DFT results

Task: estimate the rev-vdW-DF2 result for Ba2CrNbO6 (Fm-3m) (remark: not the ground state).
Answer: average electron effective mass 0.60 m0

Q: What does GGA-PBEsol give for ScWN3 (P21/m)?
A: The average electron effective mass is 0.44 m0.

Q: What does DFT-LDA give for Mo3S4SeTe (Cm)?
A: The average electron effective mass is 0.56 m0.

Task: estimate the GGA-PBEsol result for Pb4Cd2Se3S3 (C2) (remark: doubtful: it relaxed to a cell whose proportions differ from the given one's by over 8%).
Answer: average electron effective mass 0.18 m0

Q: What does mBEEF give for MgTiTeO6 (P312)?
A: The average electron effective mass is 0.75 m0.

Task: estimate the rVV10 result for Sr2SI2 (P-3m1).
Answer: average electron effective mass 0.57 m0

Task: estimate the OFR2 result for ZrPtSSe3 (Pm) (remark: doubtful).
Answer: average electron effective mass 0.48 m0

Task: estimate the rev-vdW-DF2 result for SrTl2O2 (R-3m).
Answer: average electron effective mass 0.24 m0

Q: What does GGA-PBEsol give for Sr4BaS5 (I4/mmm)?
A: The average electron effective mass is 0.43 m0.

Q: What does HSE06+D3(BJ) give for Al4SeS3H4 (P1) (remark: doubtful)?
A: The average electron effective mass is 0.78 m0.

Task: estimate the r²SCAN result for Be2Zn2STe3 (P-4m2).
Answer: average electron effective mass 0.24 m0

Q: What does BEEF-vdW give for Ag2WTe4 (I-42m)?
A: The average electron effective mass is 0.84 m0.